DFT results

Crystal	Symmetry	System	Method	Remark	Result
ZrNbMoIr	F-43m	-	PET-OMat-S (machine-learned potential)	-	K$_{0}$ 204 GPa
Zr2Al3	Fdd2	(100) surface, 4.8 Å film	r²SCAN	-	E$_{vac}$ − E$_{F}$ 3.85 eV
tetragonal RbMg$_{4}$Sb$_{3}$	P4/mmm	neutral Cu at an interstitial site, 32-atom cell, from the pure elements	HSE06	doubtful: it includes the strain energy of another functional's geometry	formation energy E$_{f}$ 1.38 eV
(001)-oriented orthorhombic ScHfAg surface	Pnma	12.1 Å film	r²SCAN	-	average nearest-neighbor distance 2.946 Å; film thickness measured between the outermost atomic centers 10.01 Å; shortest interatomic distance 2.915 Å
Ag2PO4	Fddd	S substituting for P, 1 in 6	r²SCAN	-	density of states within about 0.4 eV of the Fermi energy 0.329 states/eV per atom
trigonal MoN (molybdenum mononitride)	P3m1	Ir replacing Mo, 1 in 18	PBEsol	-	density of states within about 0.4 eV of the Fermi energy 0.488 states/eV per atom
Y3Au2Zn	P4/mmm	-	PET-OMAD-S (machine-learned potential)	-	polycrystalline shear modulus in the Voigt-Reuss-Hill approximation 33.56 GPa; Young's modulus (Voigt–Reuss–Hill average) 87.92 GPa; C$_{11}$ 113.3 GPa; C$_{12}$ 61.70 GPa; C$_{13}$ 58.84 GPa; C$_{33}$ 108.4 GPa
(100)-oriented tetragonal K$_{2}$CdSiTe$_{4}$ surface	I$\bar{4}$2m	12.7 Å film	PBEsol	-	E$_{surf}$ 0.21 J/m²